Simulation summary

| crystal | space group | functional | E_form [eV atom⁻¹] | experiment |
|---|---|---|---|---|
| LiI | Fm-3m | DFT (PBE) | -1.20 | formation enthalpy = -65.07 kcal/mol (298 K) |
| Pb4O(PO4)2 | C2 | DFT (PBE) | -1.76 | - |
| Gd2C | Fd-3m | r2SCAN meta-GGA | -0.35 | - |
| RbMgBe2F7 | R-3m | r2SCAN meta-GGA | -3.49 | - |